Calculations on hexagonal Hf-Zr-V-Re compound HfZrVRe3 (P63mc) ((0001) plane strained biaxially by +1.5%) with DFT-LDA yield a calculated band gap Eg of 0.00 eV. Calculations on hexagonal tungsten silicide (P6222) with HSEsol yield a calculated band gap Eg of 0.45 eV. Measurements on WSi2 (hexagonal, P6222) find a band gap of 0.4 eV (film, thermal gap from intrinsic region above 800 K, metastable phase, sheet resistivity vs temperature). With DFT (PBE), we obtain for rock-salt TiN (Fm-3m) a K0 of 279 GPa. When TiN (Fm-3m) is measured, the bulk modulus is 277 GPa. Calculations on cubic NbHfLaKO6 (F-43m) (P = 1.5 GPa) with DFT (PBEsol) yield a density of electronic states g(E) within roughly 0.2 eV on either side of the Fermi level of 0.243 states/eV per atom. Calculations on a 2D form of Sb2SSeI2 with r2SCAN+D3(BJ) yield an ionization potential of 6.30 eV. With DFT (PBE), we obtain for trigonal In2NAs (P3m1) ((10-10) plane strained biaxially by -0.5%) a density of electronic states g(E) within roughly 0.2 eV on either side of the Fermi level of 0.191 states/eV per atom. Calculations on cubic strontium cobalt tungsten sulfide (Sr2CoWS6) (Fm-3m) (P = 2 GPa) with DFT (PBE) yield a magnetic moment per atom of 0.12 μB/atom. With MACE-MPA-0 (machine-learned potential), we obtain for tetragonal lead strontium tin oxide (PbSrSn2O6) (P4/mmm) a minimum optical phonon frequency ω_min at the Γ point (imaginary modes negative) of -95.81 cm^-1. With DFT (PBE), we obtain for hexagonal CuCaGeSe3 (P-6) a density of electronic states g(E) within roughly 0.2 eV on either side of the Fermi level of 0.355 states/eV per atom. Calculations on trigonal In4PAsSb2 (P3m1) with r2SCAN meta-GGA yield a minimum optical phonon frequency ω_min at the Γ point (imaginary modes negative) of 29.45 cm^-1. Calculations on Zn2AsI (R3m) with vdW-DF-C09 yield a minimum optical phonon frequency ω_min at the Γ point (imaginary modes negative) of 49.26 cm^-1. With DFT (PBEsol), we obtain for trigonal tantalum germanide (Ta2Ge) (P-3m1) a volume of 17.8 Å^3/atom.